| compound | symmetry | case | theory | result | experiment |
|---|---|---|---|---|---|
| CaPb2SnTe4 | P4/mmm | -2.4% biaxial strain in the (001) plane | TPSS | calculated minimum vertical band gap 0.685 eV | - |
| TiAu4Ag | C2/m | on the lattice of HfAu4Ag | optB88-vdW | electronic DOS in a window of about ±0.2 eV centered on the Fermi energy 0.642 states/eV per atom | - |
| ordered NaAl0.5In0.5H4 | Amm2 | - | r2SCAN | mean separation ⟨d⟩ between aluminum and its 4 closest neighbors 1.626 angstrom | - |
| Rb2SnZn2Te4 | C2/m | - | r2SCAN+SOC | calculated minimum vertical band gap 0.999 eV | - |
| RbYSTe | R3m | - | PBEsol | bulk modulus B 37 GPa | - |
| InGaAl2P4 | I-4 | - | r2SCAN | mean atomic volume 21.6 Å³/atom | - |
| silicon ditelluride | I-42d | +0.8% uniaxial strain along [001] | PBEsol | frequency of the lowest Γ-point optical mode (negative values denote imaginary frequencies) 40.43 cm⁻¹; κ_l,avg (300 K) 1.524 W/m-K; lattice thermal conductivity perpendicular to the c axis at 300 K 1.324 W/m-K; c-axis component of the lattice thermal conductivity tensor at 300 K 1.922 W/m-K; direction-averaged lattice contribution to the thermal conductivity at 300 K with every element isotopically pure 1.558 W/m-K | - |
| Cs2MoOF5 | I4mm | -2.4% biaxial strain in the (001) plane | PBEsol | largest local spin magnetic moment μ_spin 0.505 μB; elastic strain energy 1.785 meV atom⁻¹; average in-plane stress (σ_xx + σ_yy)/2 (tensile > 0) -0.583 GPa | - |
| ordered Mg0.5Zn0.5S0.625Se0.375 | R3m | - | PBEsol | Debye characteristic temperature from elastic data 294.4 K | - |
| Zr3NbGa2N2 | P3m1 | - | SevenNet-0 (machine-learned potential) | frequency of the lowest Γ-point optical mode (negative values denote imaginary frequencies) 54.45 cm⁻¹ | - |
| RuAgZn2 | Fm-3m | - | WC | mean atomic volume 14.0 Å³/atom | - |
| Al3As2Sb | Imm2 | +4.5% biaxial strain in the (010) plane, other dimensions held | M08-HX | calculated minimum vertical band gap 3.732 eV | - |
| SrVZnF6 | P312 | - | ωB97X | largest local spin magnetic moment μ_spin 2.696 μB | - |
| IrSCl | P3m1 | - | r2SCAN+D3(BJ) | mean atomic volume 19.4 Å³/atom | - |
| TaWV2S8 | Pmm2 | +1.6% biaxial strain in the (010) plane | HSE06+D3(BJ) | magnetic moment per atom 0.23 μ_B/atom | - |
| cobalt | Pm-3n | - | PBEsol | magnetic moment per atom 1.66 μ_B/atom | Co (phase not stated): saturation moment per atom = 1.72 μB (saturation moment) |